amorphous InGaZnO4 of low density (4.75 g/cm³), In atom (with a share of the trapped electrons; neighbours O at 2.07, 2.30 and 2.31 Å; nearest metal In at 2.80 Å; 1.41 Å from the defect) at an O vacancy with one H 3.0 Å away (charge -1; as H on metal; the missing O was bonded to 2 In and 1 Zn; the metals nearest to the vacant site are In at 1.4 Å, In at 2.4 Å, Zn at 2.6 Å, Ga at 3.1 Å and In at 3.7 Å)
functional: LAK ΔSCF on r2SCAN geometries
remark: not checked against measurements; a learned potential made the glass; metals trap two of the electrons, and in HSE06 such forms are almost never as stable as charge +1; without the cell's charged background, about 0.2 eV higher per unit of positive charge
In 3d BE shift vs. mean In BE of the defect-free film: -0.40 eV

amorphous 2:1:3 indium-gallium-zinc oxide, In atom (neighbours O at 2.08, 2.08, 2.15, 2.23 and 2.25 Å; nearest metal Ga at 2.91 Å; 2.35 Å from the defect) at an O vacancy (charge +2; the missing O was bonded to 2 In and 1 Zn; nearest metals In at 2.3 Å, In at 2.5 Å, Zn at 2.8 Å, Ga at 2.9 Å and Ga at 3.0 Å)
functional: LAK ΔSCF on r2SCAN geometries
remark: not checked against measurements; a learned potential made the glass; without the cell's charged background, about 0.2 eV higher per unit of positive charge
In 3d BE shift vs. mean In BE of the defect-free film: 0.24 eV

amorphous 1:4:1 indium-gallium-zinc oxide, In atom (with a share of the trapped electrons; neighbours O at 2.15, 2.18, 2.22 and 2.24 Å; nearest metal Zn at 2.84 Å; 1.71 Å from the defect) at an O vacancy (charge 0; the missing O was bonded to 1 In, 1 Ga and 2 Zn; nearest metals Zn at 1.7 Å, In at 1.7 Å, Zn at 1.8 Å, Ga at 2.4 Å and Ga at 3.6 Å)
functional: HSE06 ΔSCF on r2SCAN geometries
remark: not checked against measurements; a learned potential made the glass
In 3d BE shift vs. mean In BE of the defect-free film: -0.23 eV

indium gallium oxide (amorphous, 1 In per 2 Ga), In atom (neighbours O at 2.11, 2.17, 2.23, 2.27 and 2.35 Å; H at 1.85 Å; nearest metal Ga at 3.06 Å; 1.85 Å from the defect) at interstitial H (charge -1; as H on metal; nearest metals In at 1.8 Å, In at 2.0 Å, Ga at 2.7 Å, Ga at 2.9 Å and Ga at 3.0 Å)
functional: r2SCAN ΔSCF
remark: not checked against measurements; a learned potential made the glass; usually not the lowest form at this charge; without the cell's charged background, about 0.2 eV higher per unit of positive charge
In 3d BE shift vs. mean In BE of the defect-free film: -0.34 eV

amorphous 5:1:3 indium-gallium-zinc oxide, In atom (neighbours O at 2.14, 2.14, 2.14, 2.26, 2.33 and 2.45 Å; nearest metal Zn at 3.06 Å; 2.08 Å from the defect) at an O vacancy (charge +2; the missing O was bonded to 2 In and 2 Zn; nearest metals In at 2.1 Å, Zn at 2.4 Å, In at 2.5 Å, Zn at 2.7 Å and Zn at 2.9 Å)
functional: LAK ΔSCF on r2SCAN geometries
remark: not checked against measurements; a learned potential made the glass; includes a lasting rearrangement of the glass; without the cell's charged background, about 0.2 eV higher per unit of positive charge
In 3d BE shift vs. mean In BE of the defect-free film: 0.30 eV

amorphous In-Ga-Zn oxide (In:Ga:Zn = 3:2:1), In atom (with a share of the trapped electrons; neighbours O at 2.12, 2.18, 2.20 and 2.32 Å; nearest metal Ga at 2.68 Å; 2.12 Å from the defect) at an O vacancy (charge 0; the missing O was bonded to 2 In, 1 Ga and 1 Zn; nearest metals Ga at 1.5 Å, In at 2.1 Å, In at 2.6 Å, Zn at 2.9 Å and Zn at 3.0 Å)
functional: HSE06 ΔSCF on r2SCAN geometries
remark: not checked against measurements; a learned potential made the glass
In 3d BE shift vs. mean In BE of the defect-free film: -0.44 eV

indium gallium oxide (amorphous, 3 In per 1 Ga), In atom (with a share of the trapped electrons; neighbours O at 2.08, 2.11, 2.13 and 2.28 Å; nearest metal In at 2.94 Å; 1.83 Å from the defect) at an O vacancy (charge 0; the missing O was bonded to 3 In; nearest metals In at 1.6 Å, In at 1.8 Å, In at 2.3 Å, Ga at 3.6 Å and In at 3.8 Å)
functional: HSE06 ΔSCF on r2SCAN geometries
remark: not checked against measurements; a learned potential made the glass
In 3d BE shift vs. mean In BE of the defect-free film: -0.42 eV

amorphous SiO2/amorphous InGaZnO4 heterostructure, In atom (bonded to 5 O at 2.00 to 2.47 Å and 1 S at 2.60 Å; bonded to the added S; 0.3 Å into the amorphous SiO2 from the interface) at an O vacancy with added S (charge 0; 0.7 Å into the amorphous InGaZnO4 from the interface) in a stack
functional: PBEsol ΔSCF on HSE06 geometries
remark: atoms' shifts narrowly missed their lab check; one small model of the interface; includes this model's interface dipole
ΔBE(In 3d) vs. the interior mean of defect-free amorphous InGaZnO4: 0.00 eV
initial-state contribution to the In 3d core-level shift relative to the mean line position inside defect-free amorphous InGaZnO4: -0.12 eV
In 3d binding energy shift arising from final-state effects, relative to the average line inside the amorphous InGaZnO4 in the absence of the defect: 0.12 eV

amorphous 1:3:2 indium-gallium-zinc oxide, In atom (neighbours O at 2.03, 2.15, 2.24, 2.35 and 2.53 Å; H at 1.88 Å; nearest metal Zn at 3.10 Å; 1.86 Å from the defect) at an O vacancy holding one H (charge +1; as H on metal; the missing O was bonded to 2 In and 1 Ga; nearest metals In at 1.9 Å, In at 2.1 Å, Ga at 2.8 Å, Zn at 3.3 Å and Ga at 3.4 Å)
functional: r2SCAN ΔSCF
remark: not checked against measurements; a learned potential made the glass; without the cell's charged background, about 0.2 eV higher per unit of positive charge
In 3d BE shift vs. mean In BE of the defect-free film: 0.30 eV

indium zinc oxide (amorphous, 5 In per 1 Zn), nearest metal to an H on metal at an O vacancy holding two H (charge +2)
functional: HSE06 ΔSCF on r2SCAN geometries
remark: not checked against measurements; a learned potential made the glass; without the cell's charged background, about 0.2 eV higher per unit of positive charge; some sites include a lasting rearrangement of the glass
In 3d ⟨ΔEb⟩ over 4 In sites (zero at the mean In binding energy of the film without defects): 0.42 eV
lowest In 3d binding energy shift among 4 In sites with respect to the In average in the defect-free film: 0.15 eV
In 3d binding energy minus its mean over In atoms in the defect-free film, highest of 4 sites where the atom in question is In: 0.64 eV

indium zinc oxide (amorphous, 2 In per 1 Zn), In atom (neighbours O at 2.06, 2.07, 2.13, 2.17 and 2.30 Å; nearest metal In at 3.19 Å; 2.55 Å from the defect) at interstitial H (charge +1; as a hydroxyl; nearest metals In at 2.6 Å, In at 2.6 Å, In at 2.9 Å, In at 3.4 Å and In at 3.5 Å)
functional: r2SCAN ΔSCF
remark: not checked against measurements; a learned potential made the glass; without the cell's charged background, about 0.2 eV higher per unit of positive charge
In 3d BE shift vs. mean In BE of the defect-free film: -0.15 eV

amorphous 10:1:1 indium-gallium-zinc oxide, In atom (with a share of the trapped electrons; neighbours O at 2.06, 2.14, 2.15 and 2.45 Å; nearest metal In at 2.85 Å; 2.05 Å from the defect) at an O vacancy (charge 0; the missing O was bonded to 3 In and 1 Zn; nearest metals In at 2.1 Å, In at 2.1 Å, Zn at 2.6 Å, In at 2.9 Å and Zn at 3.7 Å)
functional: HSE06 ΔSCF on r2SCAN geometries
remark: not checked against measurements; a learned potential made the glass
In 3d BE shift vs. mean In BE of the defect-free film: -0.29 eV

amorphous 2:3:1 indium-gallium-zinc oxide, In atom (with a share of the trapped electrons; neighbours O at 2.12, 2.19, 2.23 and 2.45 Å; nearest metal In at 2.75 Å; 2.91 Å from the defect) at interstitial H (charge -1; as a hydroxyl; nearest metals Ga at 2.5 Å, In at 2.7 Å, Ga at 2.9 Å, In at 2.9 Å and Ga at 3.1 Å)
functional: HSE06 ΔSCF on r2SCAN geometries
remark: not checked against measurements; a learned potential made the glass; metals trap two of the electrons, and in HSE06 such forms are almost never as stable as charge +1; without the cell's charged background, about 0.2 eV higher per unit of positive charge
In 3d BE shift vs. mean In BE of the defect-free film: -0.74 eV

In2O3 with an amorphous structure, In atom (with a share of the trapped electrons; neighbours O at 2.14, 2.16, 2.19, 2.22 and 2.29 Å; nearest metal In at 2.86 Å; 2.12 Å from the defect) at an O vacancy (charge 0; the missing O was bonded to 4 In; nearest metals In at 1.9 Å, In at 2.1 Å, In at 2.3 Å, In at 2.8 Å and In at 3.9 Å)
functional: HSE06 ΔSCF on r2SCAN geometries
remark: not checked against measurements; a learned potential made the glass; the structure isn't a minimum in HSE06; it may ionize in a larger cell
In 3d BE shift vs. mean In BE of the defect-free film: -0.26 eV

CuAu-I ordered In0.5Ga0.5As [P-4m2], Cd substituting for Ga, In and Ga in alternate (001) planes (the real alloy is mostly random), charge -1, atom: In with 4 As at 2.59 to 2.64 Å, 4.2 Å from the defect
functional: HSE06 ΔSCF on r2SCAN geometries
remark: such values missed their lab check, which had only other elements; one k-point can split like atoms by about 0.3 eV
binding-energy shift of the In 3d photoemission peak from its position in the defect-free material: -0.26 eV

amorphous 2:1:2 indium-gallium-zinc oxide, In atom (neighbours O at 2.02, 2.11, 2.14 and 2.23 Å; nearest metal Ga at 2.95 Å; 2.4 Å from the defect) at an O vacancy (charge +2; the missing O was bonded to 2 In and 1 Ga; nearest metals Ga at 2.0 Å, In at 2.4 Å, In at 2.4 Å, Zn at 3.1 Å and Ga at 3.3 Å)
functional: HSE06 ΔSCF on r2SCAN geometries
remark: not checked against measurements; a learned potential made the glass; without the cell's charged background, about 0.2 eV higher per unit of positive charge
In 3d BE shift vs. mean In BE of the defect-free film: 1.04 eV

amorphous 4:1:1 indium-gallium-zinc oxide, In atom (neighbours O at 2.07, 2.08, 2.13, 2.14 and 2.25 Å; nearest metal Ga at 3.16 Å), defect-free, quenched sample 6
functional: r2SCAN ΔSCF
remark: not checked against measurements; a learned potential made the glass
In 3d BE shift vs. mean In BE of the defect-free film: 0.08 eV

zinc-blende indium monophosphide [F-43m], Be substituting for In, charge -1, atom: In with 4 P at 2.56 to 2.58 Å, 4.1 Å from the defect
functional: PBEsol ΔSCF on r2SCAN geometries
remark: such values missed their lab check, which had only other elements; one k-point can split like atoms by about 0.3 eV
binding-energy shift of the In 3d photoemission peak from its position in the defect-free material: -0.26 eV

amorphous 1:2:1 indium-gallium-zinc oxide, In atom (with a share of the trapped electrons; neighbours O at 2.25, 2.26, 2.29 and 2.61 Å; nearest metal Ga at 2.73 Å; 2.8 Å from the defect) at interstitial H (charge -1; as a hydroxyl; nearest metals Ga at 2.5 Å, Ga at 2.5 Å, Ga at 2.8 Å, In at 2.8 Å and In at 3.0 Å)
functional: r2SCAN ΔSCF
remark: not checked against measurements; a learned potential made the glass; it may ionize in a larger cell; metals trap two of the electrons, and in HSE06 such forms are almost never as stable as charge +1; includes a lasting rearrangement of the glass; without the cell's charged background, about 0.2 eV higher per unit of positive charge
In 3d BE shift vs. mean In BE of the defect-free film: -0.36 eV

amorphous In-Ga oxide (In:Ga = 1:5), In atom (with a share of the trapped electrons; neighbours O at 2.12, 2.17, 2.29 and 2.48 Å; nearest metal Ga at 2.58 Å; 2.09 Å from the defect) at an O vacancy holding one H (charge -1; as H on metal; the missing O was bonded to 1 In and 2 Ga; nearest metals Ga at 1.8 Å, In at 2.1 Å, Ga at 2.1 Å, Ga at 3.4 Å and Ga at 3.6 Å)
functional: r2SCAN ΔSCF
remark: not checked against measurements; a learned potential made the glass; metals trap two of the electrons, and in HSE06 such forms are almost never as stable as charge +1; without the cell's charged background, about 0.2 eV higher per unit of positive charge
In 3d BE shift vs. mean In BE of the defect-free film: -0.94 eV

indium zinc oxide (amorphous, 1 In per 2 Zn), metal with a share of the trapped electrons at an O vacancy (charge 0)
functional: r2SCAN ΔSCF
remark: not checked against measurements; a learned potential made the glass; some sites may ionize in a larger cell; some sites aren't minima in HSE06; some sites include a lasting rearrangement of the glass
In 3d ⟨ΔEb⟩ over 21 In sites (zero at the mean In binding energy of the film without defects): -0.20 eV
lowest In 3d binding energy shift among 21 In sites with respect to the In average in the defect-free film: -0.64 eV
In 3d binding energy minus its mean over In atoms in the defect-free film, highest of 21 sites where the atom in question is In: 0.26 eV
In 3d ΔBE spread (1σ over the 21 selected sites that are In): 0.27 eV
In 3d BE shift vs. the defect-free film's In mean (average of the 6 sites with 3 O as bonded neighbors): -0.08 eV
In 3d BE shift vs. the defect-free film's In mean (average of the 10 sites with 4 O as bonded neighbors): -0.18 eV

amorphous 5:1:6 indium-gallium-zinc oxide, In atom (with a share of the trapped electrons; neighbours O at 2.13, 2.27, 2.27, 2.28 and 2.37 Å; nearest metal Zn at 2.94 Å; 2.2 Å from the defect) at an O vacancy (charge 0; the missing O was bonded to 3 In; nearest metals In at 1.5 Å, In at 2.2 Å, In at 2.6 Å, In at 3.5 Å and Zn at 3.5 Å)
functional: r2SCAN ΔSCF
remark: not checked against measurements; a learned potential made the glass; includes a lasting rearrangement of the glass
In 3d BE shift vs. mean In BE of the defect-free film: -0.11 eV

indium gallium oxide (amorphous, 2 In per 1 Ga), In atom (neighbours O at 2.02, 2.03, 2.10 and 2.10 Å; nearest metal Ga at 3.14 Å; 2.27 Å from the defect) at an O vacancy (charge +2; the missing O was bonded to 3 In and 1 Ga; nearest metals In at 2.3 Å, Ga at 2.4 Å, In at 2.5 Å, In at 3.2 Å and Ga at 3.5 Å)
functional: HSE06 ΔSCF on r2SCAN geometries
remark: not checked against measurements; a learned potential made the glass; without the cell's charged background, about 0.2 eV higher per unit of positive charge
In 3d BE shift vs. mean In BE of the defect-free film: 0.73 eV

amorphous 4:2:3 indium-gallium-zinc oxide, In atom (neighbours O at 2.05, 2.06, 2.07, 2.09 and 2.52 Å; nearest metal Zn at 3.18 Å; 2.58 Å from the defect) at interstitial H (charge +1; as a hydroxyl; nearest metals In at 2.6 Å, In at 2.7 Å, In at 2.8 Å, In at 2.9 Å and Ga at 3.1 Å)
functional: HSE06 ΔSCF on r2SCAN geometries
remark: not checked against measurements; a learned potential made the glass; without the cell's charged background, about 0.2 eV higher per unit of positive charge
In 3d BE shift vs. mean In BE of the defect-free film: 0.31 eV